Computed values

1. KCl (100)/SrS (100) heterostructure: r²SCAN+rVV10 with HSE06 band edges ΔEv (KCl relative to SrS) -2.72 eV, ΔEc (KCl relative to SrS) 0.460 eV